Simulation summary

## antifluorite lithium telluride in Fm3̄m
mBJ results
calculated difference between the lowest direct gap and the fundamental band gap in mBJ: 0.88 eV